DFT results

SrCaNb2O6 (space group I-42m) was studied in AM05, where its density of states within about 0.4 eV of the Fermi level equals 0.286 states/eV per atom.
A calcium atom occupying a magnesium lattice site in double perovskite MgLa₂PtO₆ (on 1 of 4 sublattice sites) was studied in DFT-r2SCAN, where its substitution energy equals 0.19 eV.
Within SevenNet-0 (machine-learned potential), Ba8N4BrClI2 (space group P2/m) is found to have a transverse speed of sound in a polycrystal of 1.703 km/s and an elastic Debye temperature of 181.0 K.
Within rVV10, a 2D slab of HBiSe₂O₆ (space group Cc, No. 9) (1 monolayer) is found to have a hole mass (harmonic mean over directions) of 2.224 m_e.
Within DFT-HSE06, Na₃Sr₃AsPSb (space group P6̄, No. 174) is found to have a calculated band gap of 1.47 eV.
A neutral vanadium vacancy defect (site 3 of 4) in V₁₅Al (space group Pm3̄m, No. 221) (cell size N_atoms = 32) was studied in DFT (LDA), where its density of states within about 0.4 eV of the Fermi level equals 1.412 states/eV per atom.
Within DFT-PBEsol, the (010) facet of RuBiAs (space group P2₁/c, No. 14) (slab thickness = 9.7 Å) is found to have a density of states within about 0.2 eV of the Fermi level of 0.493 states/eV per atom.
The (112̄0) facet of CaCu₂As₂ (space group P3̄m1, No. 164) (slab thickness = 4.0 Å) was studied in DFT-HSE06, where its work function equals 4.36 eV.
Within DFT-r2SCAN, a neutral hydrogen interstitial in SrGe₂O₅ (space group P1̄, No. 2) (48-atom supercell, referenced to the pure elements) is found to have a formation energy of 1.76 eV.
Within vdW-DF-cx, Ti₁₂Al₆C₅N (space group P3̄1m, No. 162) (remark: doubtful: it includes the strain energy of another functional's geometry) is found to have a formation energy of -0.88 eV per atom.
Within DFT-PBEsol, Sn substituting for As in Sc4GeAsTe2 (space group P2/m) (1 in 4) is found to have a substitution energy of 1.96 eV.
IrCo₅Ni (space group I4mm, No. 107) was studied in DFT-HSE06, where its calculated band gap equals 0.00 eV.
Within DFT-HSE06, the (010) facet of ordered In₀.₅Al₀.₅Se (space group Cc, No. 9) (slab thickness = 4.3 Å) is found to have an electron affinity of 3.18 eV.
A neutral gold vacancy defect (next to 1 Au, 1 Cu and 6 Sn) in AuCuInSn₃ (space group P3m1, No. 156) (cell size N_atoms = 36) was studied in DFT-r2SCAN, where its mean outward shift of the defect site's first shell of neighbours equals -0.056 Å and its largest shift of a host atom equals 0.424 Å.
antimony phosphide (SbP) (space group P1̄, No. 2) was studied in DFT-r2SCAN, where its density of states within about 0.2 eV of the Fermi level equals 0.170 states/eV per atom and its mean Fermi velocity equals 10.01 10⁵ m/s.
Within AM05, a tungsten atom occupying a scandium lattice site (12-fold site) in Sc₄PdIn₃ (space group P4/mmm, No. 123) (doped with 25% tungsten) is found to have a density of states within about 0.4 eV of the Fermi level of 1.021 states/eV per atom.
The (010) facet of Ba₂Se₃ (space group P1̄, No. 2) (slab thickness = 19.6 Å) was studied in DFT-HSE06, where its electron affinity equals 1.64 eV.
Within HSE12s, Y₄As₃Te (space group Pmmm, No. 47) is found to have a density of states within about 0.4 eV of the Fermi level of 0.213 states/eV per atom.
The (100) surface of BaLaNO (space group Pca21) (3.7 Å film) was studied in optB88-vdW, where its electron affinity equals 0.51 eV.
Neutral aluminum on the yttrium site (next to 5 Ag, 3 Al and 6 Y) in Y₃Ag₂Al (space group P3̄m1, No. 164) (cell size N_atoms = 36) was studied in DFT-r2SCAN, where its mean outward shift of the defect site's first shell of neighbours equals -0.171 Å and its largest shift of a host atom equals 0.426 Å.
The (110) surface of La2O (space group P4/mmm) (10.2 Å film) was studied in r2SCAN+SOC (remark: doubtful: it includes the strain energy of another functional's geometry), where its surface energy equals 0.70 J/m².
Au substituting for Cu in CaCu2O4 (space group I41/a) (1 in 8) was studied in HSE12, where its calculated widest gap near the Fermi level equals 2.578 eV and its calculated gap between filled and empty levels equals 2.578 eV.
Within sX-LDA, the (010) facet of LiMgCl₂Br (space group P2₁/m, No. 11) (slab thickness = 11.3 Å) is found to have an ionization potential of 7.98 eV.
Within mBEEF, the (100) surface of CaMnSb2 (space group P4/nmm) (6.4 Å film) (remark: not the ground state) is found to have a net magnetic moment of 0.67 μB per atom.
Within DFT-PBEsol, the (100) facet of Rh₄Ni₃Ge (space group I4/mmm, No. 139) (slab thickness = 9.5 Å) is found to have a net magnetic moment of 0.25 μB per atom.
Within HSEsol, Ti₃IrCo₂ (space group P3̄m1, No. 164) is found to have a calculated band gap of 0.00 eV.
Within MACE-MPA-0 (machine-learned potential), La₈Sb₅S₃ (space group R3̄m, No. 166) is found to have an elastic constant C44 of 47.08 GPa, a highest zone-centre vibration of the computed cell of 183.8 cm⁻¹, a Poisson's ratio (Hill average) of 0.267, a longitudinal speed of sound in a polycrystal of 4.068 km/s, a transverse speed of sound in a polycrystal of 2.293 km/s and an elastic Debye temperature of 240.8 K.
Within PBEsol+D3(BJ), the (0001) facet of Cu₃In (space group P6₃/mmc, No. 194) (slab thickness = 8.6 Å) (remark: doubtful: it includes the strain energy of another functional's geometry) is found to have a surface energy of 2.02 J/m².
Sc₂Pd₂Sn (space group P4/mbm, No. 127) was studied in DFT-PBEsol, where its bulk modulus equals 114 GPa.
A sheet of epsilon-InSe (space group P-6m2) (2 layers) was studied in r2SCAN+D3(BJ), where its mean distance to the nearest neighbour equals 2.645 Å, its height between the outermost atoms equals 13.79 Å and its mean spacing of the layers equals 8.461 Å.
Within DFT-r2SCAN, VNi2 (space group C2/m) is found to have a density of states within about 0.4 eV of the Fermi level of 0.825 states/eV per atom.
A sheet of ZrTi3Te8 was studied in r2SCAN+rVV10, where its work function equals 5.01 eV.